Calculated properties

According to PBEsol, LaPtIn (space group P$\bar{6}$2m) has an ω$_{ln}$ of 10.2 meV, an intrinsic London penetration depth of 75 nm, a ξ$_0$ (clean limit) of 633 nm and a λ⟨ω²⟩ of 64 meV².
According to PBEsol, MgTlBiH (space group P4/nmm) has an ω$_{ln}$ of 6.1 meV, an intrinsic London penetration depth of 48 nm, a ξ$_0$ (clean limit) of 221 nm, a superconducting gap anisotropy on the Fermi surface of 41 % and a λ⟨ω²⟩ of 350 meV².
At the PBEsol level, Sr$_2$Pd$_2$Ag (space group Immm) shows an ω$_{ln}$ of 9.6 meV and a λ⟨ω²⟩ of 18 meV².
According to PBEsol, ZrCu4Ag (space group F-43m) has an ω$_{ln}$ of 16.5 meV, an intrinsic London penetration depth of 59 nm, a ξ$_0$ (clean limit) of 339 nm, a superconducting gap anisotropy on the Fermi surface of 47 % and a λ⟨ω²⟩ of 159 meV².
According to PBEsol, RaBa (space group Fd$\bar{3}$m) has an ω$_{ln}$ of 4.3 meV and a λ⟨ω²⟩ of 8 meV².
At the PBEsol level, Na$_2$PdH$_2$ (space group I4/mmm) shows an ω$_{ln}$ of 29.3 meV and a λ⟨ω²⟩ of 525 meV².
According to PBEsol, RaAgAu (space group P-6m2) has an ω$_{ln}$ of 6.4 meV and a λ⟨ω²⟩ of 13 meV².
At the PBEsol level, Mg$_2$PtSi (space group P6$_3$/mmc) shows an ω$_{ln}$ of 17.2 meV and a λ⟨ω²⟩ of 150 meV².
According to PBEsol, Tc$_3$Al (space group P6$_3$/mmc) has an ω$_{ln}$ of 15.7 meV, an intrinsic London penetration depth of 52 nm, a ξ$_0$ (clean limit) of 15 nm, a superconducting gap anisotropy on the Fermi surface of 46 % and a λ⟨ω²⟩ of 390 meV².
At the PBEsol level, Ti$_4$Mo$_2$ZnGe (space group P4/mmm) shows an ω$_{ln}$ of 21.0 meV, a λ⟨ω²⟩ of 168 meV² and a B$_c$(0 K) of 0 mT.
According to PBEsol, rock salt ThN has an ω$_{ln}$ of 23.7 meV, an intrinsic London penetration depth of 36 nm, a ξ$_0$ (clean limit) of 612 nm, a superconducting gap anisotropy on the Fermi surface of 43 % and a λ⟨ω²⟩ of 430 meV².
At the r2SCAN level, YC$_4$ (space group Cmcm) shows an ω$_{ln}$ of 41.6 meV, a clean-limit London penetration depth (r2SCAN) of 61 nm, a r2SCAN superconducting coherence length in the clean limit of 1583 nm and a twice the first moment of the Eliashberg function α²F(ω) in r2SCAN of 2025 meV².
According to PBEsol, CaPtSi$_3$ (space group I4mm) has an ω$_{ln}$ of 20.0 meV, an intrinsic London penetration depth of 50 nm, a ξ$_0$ (clean limit) of 757 nm and a λ⟨ω²⟩ of 337 meV².
According to PBEsol, Sc5S4 (space group P-3m1) has an ω$_{ln}$ of 19.5 meV, an intrinsic London penetration depth of 94 nm, a ξ$_0$ (clean limit) of 74 nm, a superconducting gap anisotropy on the Fermi surface of 51 % and a λ⟨ω²⟩ of 307 meV².
At the PBEsol level, PbAs (space group Fm$\bar{3}$m) shows an ω$_{ln}$ of 10.4 meV, an intrinsic London penetration depth of 29 nm, a ξ$_0$ (clean limit) of 592 nm, a superconducting gap anisotropy on the Fermi surface of 44 % and a λ⟨ω²⟩ of 91 meV².
At the PBEsol level, LuYHg2 (space group Fm-3m) shows an ω$_{ln}$ of 7.3 meV, an intrinsic London penetration depth of 54 nm, a ξ$_0$ (clean limit) of 819 nm and a λ⟨ω²⟩ of 44 meV².
At the PBEsol level, YZrN$_2$ (space group I4$_1$/amd) shows an ω$_{ln}$ of 33.6 meV, an intrinsic London penetration depth of 40 nm, a ξ$_0$ (clean limit) of 207 nm, a superconducting gap anisotropy on the Fermi surface of 35 % and a λ⟨ω²⟩ of 887 meV².
According to PBEsol, LiPdBe$_2$ (space group Fm$\bar{3}$m) has an ω$_{ln}$ of 20.3 meV, an intrinsic London penetration depth of 29 nm, a ξ$_0$ (clean limit) of 234 nm, a superconducting gap anisotropy on the Fermi surface of 39 % and a λ⟨ω²⟩ of 627 meV².
According to PBEsol, Sc$_2$IrAu (space group Fm$\bar{3}$m) has an ω$_{ln}$ of 8.8 meV, an intrinsic London penetration depth of 40 nm, a ξ$_0$ (clean limit) of 3017 nm and a λ⟨ω²⟩ of 81 meV².
At the PBEsol level, LaPd$_5$ (space group P6/mmm) shows an ω$_{ln}$ of 8.4 meV, an intrinsic London penetration depth of 62 nm, a ξ$_0$ (clean limit) of 287 nm, a superconducting gap anisotropy on the Fermi surface of 111 % and a λ⟨ω²⟩ of 72 meV².
At the PBEsol level, HfP (space group Fm$\bar{3}$m) shows an ω$_{ln}$ of 13.0 meV, an intrinsic London penetration depth of 36 nm, a ξ$_0$ (clean limit) of 226 nm, a superconducting gap anisotropy on the Fermi surface of 58 % and a λ⟨ω²⟩ of 249 meV².
According to PBEsol, CaAu$_2$ (space group I4/mmm) has an ω$_{ln}$ of 6.7 meV and a λ⟨ω²⟩ of 36 meV².
According to PBEsol, Pt$_3$PbP (space group P4mm) has an ω$_{ln}$ of 8.9 meV, an intrinsic London penetration depth of 67 nm, a ξ$_0$ (clean limit) of 44 nm, a superconducting gap anisotropy on the Fermi surface of 38 % and a λ⟨ω²⟩ of 203 meV².
According to PBEsol, BaCa$_2$Au$_4$ (space group Immm) has an ω$_{ln}$ of 7.3 meV and a λ⟨ω²⟩ of 25 meV².